Calculated properties

amorphous InGaZnO4, In atom (bonded to 5 O; to 4 O without the defect; 3.84 Å from the defect) at an O vacancy holding two H (charge 0; as two H on metals; the missing O was bonded to 3 In and 1 Zn; nearest metals Zn at 1.9 Å, In at 2.2 Å, In at 2.2 Å, In at 2.3 Å and Zn at 3.0 Å); HSE06 on r2SCAN geometries (remark: such values missed their lab check, which had only other elements; a learned potential made the glass; the sign means little, as η is near 1); quadrupole coupling C_Q of ¹¹⁵In: -284 MHz